We ran B3LYP-D4/C-PCM on the second transition state in the aqueous cleavage of the Si-Si bond of SiF3-SiH2PH2 (a cluster model of phosphorus-doped silicon) by water (3 further explicit waters, in pure water, associative path; at this point: Si-Si breaks and H transfer) and found that its distance between the central Si and the leaving Si is 3.299 Å and its magnitude of the imaginary frequency ν‡ is 162 cm^-1.
We ran B3LYP-D4/C-PCM on the first transition state in the aqueous cleavage of the Si-Si bond of SiH(SiH3)(OH)-SiH3 (a cluster model of silicon) by HF2⁻ with NH4⁺ (3 further explicit waters, etchant at 1 mol/L, its parts already together, associative path; at this point: Si-F forms and 2 H transfers) and found that its distance between the central Si and the leaving Si is 2.345 Å, its magnitude of the imaginary frequency ν‡ is 121 cm^-1, its d(Si–F) of the forming bond is 2.248 Å and its angle of the bond being formed to the leaving-group bond is 79 degrees.
When the first transition state in the aqueous cleavage of the Si-Si bond of SiH2(NH2)-SiH3 (a cluster model of silicon-rich nitride) by HF (3 further explicit waters, etchant at 1 mol/L, associative path; at this point: Si-F forms) is calculated with B3LYP-D4/C-PCM, the distance between the central Si and the leaving Si is 2.336 Å, the magnitude of the imaginary frequency ν‡ is 77 cm^-1, the d(Si–F) of the forming bond is 2.293 Å and the angle of the bond being formed to the leaving-group bond is 76 degrees.
We ran B3LYP-D4/C-PCM on the intermediate in the aqueous oxidation of the Si-Si bond of Si(OH)3-Si(SiH3)(GeH3)2 (a cluster model of SiGe) by H2O2 (3 further explicit waters, etchant at 1 mol/L, multistep oxidation; at this point: adduct) and found that its distance between the central Si and the leaving Si is 2.378 Å.
We ran B3LYP-D4/C-PCM on the second transition state in the aqueous cleavage of the Si-Si bond of SiH(NH2)2-SiH3 (a cluster model of silicon-rich nitride) by HF (3 further explicit waters, etchant at 1 mol/L, associative path; at this point: 2 H transfers) and found that its distance between the central Si and the leaving Si is 2.352 Å and its magnitude of the imaginary frequency ν‡ is 911 cm^-1.
We ran B3LYP-D4/C-PCM on the second transition state in the aqueous cleavage of the Si-Si bond of Si(OH)3-Si(OH)3 (a cluster model of silicon) by F⁻ (3 further explicit waters, etchant at 1 mol/L, associative path; at this point: Si-Si breaks) and found that its distance between the central Si and the leaving Si is 3.043 Å and its magnitude of the imaginary frequency ν‡ is 118 cm^-1.
When the second transition state in the aqueous cleavage of the Si-Si bond of Si(OH)3-Si(SiH3)3 (a cluster model of silicon) by OH⁻ (3 further explicit waters, etchant at 1 mol/L, associative path; at this point: Si-Si breaks) is calculated with B3LYP-D4/C-PCM, the distance between the central Si and the leaving Si is 2.759 Å and the magnitude of the imaginary frequency ν‡ is 129 cm^-1.
We ran B3LYP-D4/C-PCM on the second intermediate in the aqueous cleavage of the Si-Si bond of SiH(NH2)2-SiH3 (a cluster model of silicon-rich nitride) by water (3 further explicit waters, in pure water, associative path; at this point: adduct) and found that its distance between the central Si and the leaving Si is 2.362 Å, its new Si–O bond length is 1.644 Å and its angle subtended at the central atom by the added group and the leaving group is 120 degrees.
We ran B3LYP-D4/C-PCM on the first transition state in the aqueous oxidation of the Si-Si bond of SiF3-SiF3 (a cluster model of silicon) by HO2⁻ (3 further explicit waters, etchant at 1 mol/L, multistep oxidation; at this point: Si-O forms) and found that its distance between the central Si and the leaving Si is 2.312 Å, its magnitude of the imaginary frequency ν‡ is 49 cm^-1, its d(Si–O) of the forming bond is 3.186 Å and its angle of the bond being formed to the leaving-group bond is 175 degrees.
When the second intermediate in the aqueous oxidation of the Si-Si bond of SiHF-Si on an edge of a ten-atom cage cut from silicon and capped with H, as on a (100) face (a cluster model of silicon) by H2O2 with F⁻ (3 further explicit waters, etchant at 1 mol/L, its parts already together, multistep oxidation; at this point: adduct) is calculated with B3LYP-D4/C-PCM, the distance between the central Si and the leaving Si is 2.367 Å, the new Si–O bond length is 1.936 Å and the angle subtended at the central atom by the added group and the leaving group is 86 degrees.
We ran B3LYP-D4/C-PCM on the second transition state in the aqueous cleavage of the Si-Si bond of SiH(OSiH3)(SiH3)-SiH3 (a cluster model of silicon's native oxide) by NH2O⁻ (3 further explicit waters, etchant at 1 mol/L, associative path; at this point: Si-Si breaks) and found that its distance between the central Si and the leaving Si is 3.157 Å and its magnitude of the imaginary frequency ν‡ is 69 cm^-1.
We ran B3LYP-D4/C-PCM on the second intermediate in the aqueous cleavage of the Si-Si bond of SiF3-Si(SiH3)(GeH3)2 (a cluster model of SiGe) by OH⁻ (3 further explicit waters, etchant at 1 mol/L, associative path; at this point: with the bond broken and a new group on the center) and found that its distance between the central Si and the leaving Si is 4.202 Å, its new Si–O bond length is 1.581 Å and its angle subtended at the central atom by the added group and the leaving group is 78 degrees.
When INT1 for the aqueous HF2⁻ cleavage of Si-Si in Si(SiH3)F2-SiH3 (cluster model of silicon) (1 further explicit water, etchant at 1 mol/L, associative path; at this point: adduct) is calculated with B3LYP-D4/C-PCM, the distance between the central Si and the leaving Si is 2.356 Å.
When the third transition state in the aqueous cleavage of the Si-Si bond of SiF3-Si(SiH3)(GeH3)2 (a cluster model of SiGe) by F⁻ (3 further explicit waters, etchant at 1 mol/L, associative path; at this point: Si-Si breaks and H transfer) is calculated with B3LYP-D4/C-PCM, the distance between the central Si and the leaving Si is 3.569 Å and the magnitude of the imaginary frequency ν‡ is 38 cm^-1.
We ran B3LYP-D4/C-PCM on the second transition state in the aqueous oxidation of the Si-Si bond of SiHF-Si on an edge of a ten-atom cage cut from silicon and capped with H, as on a (100) face (a cluster model of silicon) by H2O2 with NH3 (3 further explicit waters, etchant at 1 mol/L, its parts already together, multistep oxidation; at this point: Si-O forms, Si-Si breaks, O-O breaks and H transfer) and found that its distance between the central Si and the leaving Si is 2.504 Å and its magnitude of the imaginary frequency ν‡ is 369 cm^-1.
When the second transition state in the aqueous cleavage of the Si-Si bond of SiH2F-SiH3 (a cluster model of silicon) by F⁻ with NH4⁺ (3 further explicit waters, etchant at 1 mol/L, its parts already together, associative path; at this point: Si-O forms and Si-Si breaks) is calculated with B3LYP-D4/C-PCM, the distance between the central Si and the leaving Si is 3.103 Å and the magnitude of the imaginary frequency ν‡ is 99 cm^-1.
We ran B3LYP-D4/C-PCM on the second transition state in the aqueous cleavage of the Si-Si bond of Si(OH)3-Si(SiH3)(GeH3)2 (a cluster model of SiGe) by HF2⁻ (3 further explicit waters, etchant at 1 mol/L, associative path; at this point: Si-Si breaks) and found that its distance between the central Si and the leaving Si is 2.800 Å and its magnitude of the imaginary frequency ν‡ is 50 cm^-1.
When the third transition state in the aqueous cleavage of the Si-Si bond of Si(OH)3-SiH2CH3 (a cluster model of carbon-doped silicon) by F⁻ (3 further explicit waters, etchant at 1 mol/L, associative path; at this point: H transfer) is calculated with B3LYP-D4/C-PCM, the distance between the central Si and the leaving Si is 4.101 Å and the magnitude of the imaginary frequency ν‡ is 638 cm^-1.
We ran B3LYP-D4/C-PCM on the first transition state in the aqueous oxidation of the Si-Si bond of SiH(OH)-Si on an edge of a ten-atom cage cut from silicon and capped with H, as on a (100) face (a cluster model of silicon) by H2O2 with HF (3 further explicit waters, etchant at 1 mol/L, its parts already together, multistep oxidation; at this point: Si-O forms and 5 H transfers) and found that its distance between the central Si and the leaving Si is 2.352 Å, its magnitude of the imaginary frequency ν‡ is 365 cm^-1, its d(Si–O) of the forming bond is 2.117 Å and its angle of the bond being formed to the leaving-group bond is 88 degrees.
We ran B3LYP-D4/C-PCM on the Si(SiH3)F2-SiH3 silicon model cluster at the second transition state of aqueous HO2⁻ oxidation of its Si-Si bond (6 further explicit waters, etchant at 1 mol/L, multistep oxidation; at this point: H transfer) and found that its distance between the central Si and the leaving Si is 2.364 Å and its magnitude of the imaginary frequency ν‡ is 354 cm^-1.
When the intermediate in the aqueous cleavage of the Si-Si bond of Si(OH)3-SiH2CH3 (a cluster model of carbon-doped silicon) by HF (3 further explicit waters, etchant at 1 mol/L, associative path; at this point: adduct) is calculated with B3LYP-D4/C-PCM, the distance between the central Si and the leaving Si is 2.351 Å, the new Si–F bond length is 1.787 Å and the angle subtended at the central atom by the added group and the leaving group is 87 degrees.
We ran B3LYP-D4/C-PCM on the second transition state in the aqueous cleavage of the Si-Si bond of SiH3-SiH3 (a cluster model of silicon) by OH⁻ (4 further explicit waters, etchant at 1 mol/L, associative path; at this point: Si-Si breaks) and found that its distance between the central Si and the leaving Si is 3.040 Å and its magnitude of the imaginary frequency ν‡ is 64 cm^-1.